First-principles data

| compound | symmetry | functional | result |
|---|---|---|---|
| KLiNpBr₅ | C2/c | r2SCAN+rVV10 | site-projected magnetic moment of Np 3.76 μB |
| Cs2TcOF5 | I4mm | r²SCAN | site-projected magnetic moment of Tc 0.92 μB; site-projected magnetic moment of O 0.09 μB |
| V₆Cr₅Fe | Immm | r²SCAN | site-projected magnetic moment of Fe 1.89 μB |
| K₄Pu₃TiSe₈ | R-3m | r2SCAN+rVV10 | site-projected magnetic moment of Pu 4.83 μB; site-projected magnetic moment of Ti 0.92 μB |
| BiCu₂RuO₆ | C2/c | r2SCAN+U | site-projected magnetic moment of Cu -0.59 μB; site-projected magnetic moment of Ru 1.41 μB |
| C₃₆H₂₈CuN₂O₂ | P-1 | r2SCAN+rVV10 | site-projected magnetic moment of N 0.05 μB; site-projected magnetic moment of Cu 0.62 μB; site-projected magnetic moment of O 0.07 μB |
| Y2ScNi9 | R-3m | r²SCAN | site-projected magnetic moment of Y -0.05 μB; site-projected magnetic moment of Sc -0.10 μB |
| TlZnF6 | R-3 | r²SCAN | site-projected magnetic moment of Tl 0.04 μB; site-projected magnetic moment of Zn 0.25 μB; site-projected magnetic moment of F 0.12 μB |
| CrNpOS₂ | C2/m | r²SCAN | site-projected magnetic moment of Np 3.27 μB; site-projected magnetic moment of O -0.05 μB |
| Rb₂Np₃IrO₁₂ | R-3m | r²SCAN | site-projected magnetic moment of Ir -0.46 μB |
| Rb₄InNp₃S₈ | R-3m | r2SCAN+rVV10 | site-projected magnetic moment of In 0.05 μB; site-projected magnetic moment of Np 3.62 μB |
| V₂IrAl | F-43m | r²SCAN | site-projected magnetic moment of Ir 0.22 μB; site-projected magnetic moment of Al 0.03 μB |
| Fe₆Pd₁₂Au | R-3 | r²SCAN | site-projected magnetic moment of Fe 3.39 μB |
| ScHf₂Sn₂ | P4/mbm | r²SCAN | site-projected magnetic moment of Sc 0.14 μB; site-projected magnetic moment of Hf 0.11 μB |
| MgNiPdZn | F-43m | r²SCAN | site-projected magnetic moment of Ni 0.23 μB; site-projected magnetic moment of Pd 0.05 μB |
| Sr₃LaMnCrO₈ | Amm2 | r2SCAN+U | site-projected magnetic moment of Mn 2.51 μB; site-projected magnetic moment of Cr -2.34 μB |